Task: estimate the HSE06 result for rhombohedral ordered InP₀.₂As₀.₂Sb₀.₆ [R3m, No. 160].
Answer: formation energy per atom -0.23 eV per atom

Q: What does r2SCAN give for BaPt3B2 [P6/mmm]?
A: The ρ is 13.61 g/cc, the average nearest-neighbour interatomic distance is 2.464 Å, the lattice constant a is 5.683 Å, the lattice parameter c is 3.247 Å and the average of the 4 shortest interatomic distances from the Pt site is 2.308 Å.

Task: estimate the optB88-vdW result for trigonal ReMo₃S₄Se₂Te₂ [P3m1, No. 156].
Answer: N(E) within ~0.4 eV of EF 0.308 states/eV per atom

Q: What does r2SCAN+SOC give for orthorhombic ordered Mo₀.₅W₁.₅Ta [Cmm2, No. 35]?
A: The atomic volume is 16.5 Å³/atom.

Q: What does PBEsol give for K2AgIrCl6 [P-3m1]?
A: The εs is 8.5.

Task: estimate the LDA result for cubic V₂MoCr [F4̄3m, No. 216] (biaxial ε∥ = +1.5%, (001) plane).
Answer: N(E) within ~0.2 eV of EF 0.834 states/eV per atom, Fermi velocity averaged over the Fermi surface 5.121 10⁵ m/s, strain energy per atom 8.107 meV atom⁻¹ and average in-plane stress (tensile positive) 6.671 GPa

Task: estimate the HSE06 result for trigonal RbCaSbI₆ [P312, No. 149] (biaxial ε∥ = -0.75%, (0001) plane).
Answer: (0001) out-of-plane strain 1.270 %

Task: estimate the PET-MAD-S 1.6+D3(BJ) (machine-learned potential) result for tetragonal CsCaH₂F [P4/mmm, No. 123].
Answer: atomic volume 18.7 Å³/atom